compound & case & method & remark & +1/0 trap level above the valence band edge of amorphous In2O3 [eV] \\
\hline
oxygen vacancy (V_O) close to the interface between amorphous HfO2 and amorphous In2O3 & at a depth of 0.6 Å in amorphous In2O3 from interface 1 & HISS & one site in one model; a metastable level in HSE06; the glass itself may hold the carrier; the same calculation in HSE06 missed its lab check & 2.45 \\